Simulation summary

| Crystal | Space group | System | Theory | Result |
|---|---|---|---|---|
| Mo₂SSe₃ | - | atomically thin sheet, under an in-plane biaxial strain of +0.75% | Stillinger-Weber (force field) | strain energy 1.388 meV per atom; average in-plane stress (tensile positive) 0.948 N/m |
| NiPtSi₄ | #166 | pressure: 2.5 GPa | MACE-MPA-0 (machine-learned potential) | cell volume per atom 14.8 Å³ per atom |
| Bi₄TeSe₃ | #166 | - | DFT-PBEsol | a-axis length 4.615 Å; unit cell dimension c 36.66 Å; ρ 8.843 g/cc; average nearest-neighbor distance 3.050 Å; distance from tellurium to the closest atom in its first coordination shell 3.187 Å; first-shell Te bond distance (max.) 3.187 Å |
| NbGeO4 | I-4m2 | - | DFT (LDA) | formation enthalpy -2.33 eV atom⁻¹ |